[HSE06-D3(BJ)//r2SCAN+rVV10 with a ωB97M-V cluster correction] amorphous SiO2 with 2.1 OSiMe3 and 2.1 OH per nm², etch step (*O)3Si(OSi(CH3)3) + HF(g) + H2O(g) → (*O)2SiF(OSi(CH3)3) + *OH + H2O(g) (HF breaking the Si-O back bond, with H2O as the proton's relay), at the Si that starts bonded to O at 1.59, O at 1.61, O at 1.65 and O at 1.65 Å, whose 1.61 Å bond breaks, 1.45 nm² cell (remark: not checked against measurements; a better way to the gas may need less; one patch of a glass that a learned potential made; one site of one small amorphous model): E_des of the gaseous product = 0.43 eV